Simulation summary

r2SCAN+D4 run on monoclinic Cs3K3BrCl2I3 (Cm, #8) (remark: doubtful: it includes the strain energy of another functional's geometry) finished: mixing enthalpy with respect to R3m CsKBrI and R3m CsKClI = 1.122 meV atom⁻¹